Simulation summary

We ran r2SCAN+rVV10 on wurtzite ZnO alloyed with Ca at 4.17% of the cation sites (stress-free, one quasi-random Zn46Ca2O48 cell) (remark: not checked against measurements) and found that its static permittivity perpendicular to c (at fixed strain) is 8.62 and its static permittivity along c (at fixed strain) is 9.52.
We ran rev-vdW-DF2 on AlHBr adsorbed on W(110) (remark: some starts fell apart, so it may be short-lived) and found that its shortest bond from adsorbate Al to surface W is 2.60 Å, its shortest bond from adsorbate H to surface W is 1.82 Å, its Al-Br bond length within the adsorbate is 2.26 Å and its Al-H bond length within the adsorbate is 1.80 Å.
When an O vacancy in amorphous In-Zn oxide (In:Zn = 1:3) (27 sampled sites that can trap electrons, Fermi level at the conduction band minimum) is calculated with HISS (remark: a learned potential made the glass; not checked against measurements), the share of sites whose stable charge is 0 is 52 % and the share of sites whose stable charge is +2 is 48 %.
We ran HSE06 + one-dimensional multiphonon theory on Be on Hf's site in monoclinic HfO2 (P21/c) (net spin 1 μB at charge -1 and 0 μB at charge -2) (remark: it has rearranged away from the named sites; one charge is never the lowest (negative U); the host also self-traps holes; from an extrapolated curve; near or past the s-wave limit, so it only shows fast capture; such values missed their lab check badly, and real capture can be far faster) and found that its direct multiphonon capture cross-section at 300 K (hole capture at charge -2) is 4.3e-13 cm², its direct multiphonon capture cross-section at 150 K (hole capture at charge -2) is 9.6e-13 cm², its direct multiphonon capture cross-section at 450 K (hole capture at charge -2) is 2.5e-13 cm², its direct multiphonon capture coefficient at 300 K (hole capture at charge -2) is 2.8e-06 cm³/s and its activation energy of the capture cross-section near 300 K (hole capture at charge -2) is -0.03 eV.
When substitutional S on Si sites at the Σ11 (113)[1-10] symmetric tilt grain boundary of fluorite-type CoSi<sub>2</sub> (one solute atom per 0.94 nm²) is calculated with DFT (PBEsol) (remark: not checked against measurements; the fracture surfaces are metastable), the Rice-Wang change in the work of separation per solute atom (negative if embrittling) (solute left where the cleavage finds it) is -1.35 eV.
When carbon interstitial at the 30-degree Si-core basal-plane Shockley partial in hexagonal carborundum (#186) (4H polytype, Burgers vector 1/3⟨1-100⟩, line along ⟨11-20⟩, glide plane (0001), core structure: glide set, with its core atoms paired along the line, one defect per 12.3 Å of line) is calculated with r2SCAN meta-GGA (remark: not checked against measurements), the transition level above the bulk valence band (+2/+1, at the core) is 0.61 eV, the transition level above the bulk valence band (+1/0, at the core) is 1.26 eV, the transition level above the bulk valence band (0/-1, at the core) is 1.78 eV, the transition level above the bulk valence band (+2/+1, in the bulk) is 0.63 eV, the transition level above the bulk valence band (+1/0, in the bulk) is 1.13 eV and the transition level above the bulk valence band (0/-1, in the bulk) is 2.22 eV.
When an isolated Ag⁰–Ba⁰ atom pair (lowest electronic state found, positive if the Ba end is positive) is calculated with scalar-relativistic r2SCAN, the dipole moment (0.8 Å apart) is -1.78 D, the dipole moment (0.9 Å apart) is 2.35 D, the dipole moment (1 Å apart) is 2.73 D, the dipole moment (1.1 Å apart) is 4.66 D, the dipole moment (1.2 Å apart) is 5.87 D and the dipole moment (1.3 Å apart) is 6.64 D.
When the gas-phase reaction MoCl5 + Si(OCH3)(OSiH3)3 → Mo(CH3O)Cl4 + SiCl(OSiH3)3 (second reactant: a molecular model of a methoxy group; surface modeled: silica) is calculated with transition-state theory with Eckart tunneling on PW6B95-D3(BJ)//ωB97X-D3(BJ) (remark: not checked against measurements), the log10 of the rate constant in cm³ molecule⁻¹ s⁻¹ (100 °C, high-pressure limit) is -22.3, the log10 of the rate constant in cm³ molecule⁻¹ s⁻¹ (200 °C, high-pressure limit) is -21.3, the log10 of the rate constant in cm³ molecule⁻¹ s⁻¹ (300 °C, high-pressure limit) is -20.6 and the log10 of the rate constant in cm³ molecule⁻¹ s⁻¹ (400 °C, high-pressure limit) is -20.1.
When the reaction BCl3 → BCl2* + Cl* on Si(100)-(2×1):H with one H per dimer atom (1.18 nm² cell, gas at 10 Pa) is calculated with transition-state theory on rev-vdW-DF2//r2SCAN+rVV10 (remark: this method missed its lab check on sticking probabilities; with estimated vibrations), the log10 of the net rate per site in s⁻¹, ignoring competing reactions (150 °C) is -18.2, the log10 of the net rate per site in s⁻¹, ignoring competing reactions (250 °C) is -14.7, the log10 of the net rate per site in s⁻¹, ignoring competing reactions (350 °C) is -12.4 and the log10 of the net rate per site in s⁻¹, ignoring competing reactions (450 °C) is -11.9.
When rutile-structured TiO<sub>2</sub> ((001) film clamped to the lattice of WO2, space group I-4, the ideal rutile cell's axes a ≤ b, single domain at 0 K and fixed strain) is calculated with DFT-LDA (remark: the same calculation in r2SCAN+rVV10 missed its lab check; undoped rutile TiO2 comes out much too soft), the mean static permittivity is 47.6, the static permittivity normal to the film is 72.3, the static permittivity along a is 35.2, the static permittivity along b is 35.2 and the static permittivity along c is 72.3.
We ran r2SCAN-D4//PBE0-D3(BJ) on the gas-phase reaction ZnCl → Zn + Cl and found that its bond dissociation enthalpy at 298 K is 233.6 kJ/mol.
When RuO4 adsorbed on a full inhibitor layer of butylphosphonic acid (bound by BuPO3H2 → PC4H10O3* + ½ H2; 5.4 per nm²), less one molecule per cell, on clean Cu(111) (1.48 nm² cell, gas at 10 Pa) is calculated with transition-state theory on r2SCAN+rVV10 (remark: not checked against measurements; it binds more strongly between the inhibitors; the adsorbed precursor is ionized, so this holds only at about one per cell; the reference layer relaxed to a lower form; with estimated vibrations), the log10 of the equilibrium fractional coverage by the intact molecule, ignoring reactions (250 °C) is -3.8.
We ran HSE06 hybrid DFT on Si in an interstitial position in monoclinic GaAl<sub>7</sub>N<sub>8</sub> (#8) (an ordered alloy) (remark: a lower state may be missing; the host's gap may be too narrow; this method missed its lab check) and found that its transition level above valence band (-1/-2) is 4.45 eV and its transition level below conduction band (-1/-2) is 0.78 eV.
We ran HSE06 hybrid DFT on hexagonal titanium monoarsenide (#194) (r2SCAN structure) and found that its product ρλ of resistivity and mean free path (constant mean free path, along a) is 23.0 ×10⁻¹⁶ Ω m², its product ρλ of resistivity and mean free path (constant mean free path, along c) is 33.1 ×10⁻¹⁶ Ω m² and its product ρλ of resistivity and mean free path (constant mean free path, from the conductivity's mean over directions) is 25.6 ×10⁻¹⁶ Ω m².
When the gas-phase reaction Li(iPr-amd) + H2O → Li(OH) + HiPr-amd (iPr-amd: N,N'-diisopropylacetamidinato) is calculated with CCSD(T)//PBE0-D3(BJ) (remark: not checked against measurements; the saddle lies below the separated products; the reactants first form a complex; the barrier from the reactants' complex may be much higher), the activation enthalpy at 298 K (one step, from separated reactants) is -64.0 kJ/mol.
When gaseous SiH2(N(CH3)2)(OCH3) is calculated with ωB97X-D3(BJ), the dipole moment is 1.98 D.
We ran binary-encounter-Bethe (BEB) theory on Hartree-Fock orbitals with an ωB97M-V threshold on gaseous Sb(SH)2 (name: bis(sulfanyl)antimony) (remark: not checked against measurements) and found that its total electron-impact ionization cross section at 50 eV is 12.8 Å², its total electron-impact ionization cross section at 70 eV is 12.7 Å², its total electron-impact ionization cross section at 100 eV is 11.6 Å², its total electron-impact ionization cross section at 200 eV is 8.48 Å², its total electron-impact ionization cross section at 500 eV is 4.66 Å² and its total electron-impact ionization cross section at 1000 eV is 2.75 Å².
We ran r2SCAN+rVV10 on polar orthorhombic (Pca21) HfO2 with Gd on 12.5% of the cation sites and compensating vacancies on 3.12% of the O sites (stress-free, one quasi-random Hf28Gd4O62 cell) and found that its mean Bader charge of Gd is 2.20 e, its mean Bader charge of Hf is 2.72 e and its mean Bader charge of O is -1.37 e.
We ran harmonic transition-state theory on r2SCAN+rVV10//rev-vdW-DF2 on CH<sub>4</sub>* dissociation to CH<sub>3</sub>* + H* on the NiAl(110) surface exposing both Al and Ni (remark: the same calculation in rev-vdW-DF2 missed its lab check on barriers) and found that its log10 of the forward rate constant in s⁻¹ (200 °C) is -1.7, its log10 of the forward rate constant in s⁻¹ (300 °C) is 0.5, its log10 of the forward rate constant in s⁻¹ (400 °C) is 2.0, its log10 of the backward rate constant in s⁻¹ (300 °C, per site at unit coverages) is 5.1 and its log10 of the reaction probability per collision from the gas (300 °C) is -11.1.
We ran PBEsol ΔSCF on r2SCAN+rVV10 geometries on a Cl atom (bonded to Si of the surface) of reacted BCl3 (split into BCl2 (on Ni and Si) and Cl (on Si)) on pristine (010) facet of Pnma NiSi (smallest lattice constant b) (coverage 0.89 per nm²) (remark: its lab check passed, but had no case like this; the thin slab distorts; the surface is metastable, as it has a lower form; other products may be lower) and found that its core-level Cl 2p3/2 binding energy (from the Fermi level, calibrated to one measured line) is 198.49 eV.
When removal of one neutral hydrogen atom from RuH(PF<sub>3</sub>)<sub>2</sub>⁺ in vacuum to leave Ru(PF<sub>3</sub>)<sub>2</sub>⁺ is calculated with ωB97M-V//ωB97X-D3(BJ) (remark: not checked against measurements), the dissociation energy at 0 K is 2.80 eV.
We ran LAK on r2SCAN geometries on heavily aluminum-doped 3C-SiC (F-43m, doping concentration 1.5×10²¹ cm⁻³, 3.12% C-site substitution) (periodic array of neutral dopants, at the undoped r2SCAN lattice, no spin-orbit coupling) (remark: not checked against measurements) and found that its shift of the conduction band edge on doping (aligned at the host's cores) is -0.002 eV, its spectral weight kept by the conduction band edge is 96 %, its share of the conduction band edge on Al is 2.7 % and its spin splitting of the conduction band edge (minority minus majority) is 0.022 eV.
We ran DD-PBE0 on HSE06 geometries on Si-site Sc in alpha-quartz silicon(IV) oxide (charge +1, spin 1, about C1 symmetry, nucleus: Sc with 5 O at 1.85 to 2.32 Å, part of the defect, 3.27 Å from the atom with the most spin) (remark: not checked against measurements; a lower, rearranged state exists) and found that its quadrupole coupling eQVzz/h of ⁴⁵Sc is 37.8 MHz.
We ran r2SCAN meta-GGA on a complex of O-site C and an O vacancy in beta-gallia (#12) (charge 0, on the Ga site with 4 O at 1.84 to 1.87 Å, the O site with 3 Ga at 1.84 to 1.94 Å and the O site with 4 Ga at 1.87 to 2.07 Å, atom: O with 4 Ga at 1.82 to 2.23 Å, 2.7 Å from the defect) and found that its Bader charge of O (ground state) is -1.32 e and its change in the Bader charge of O (from the perfect crystal) is -0.01 e.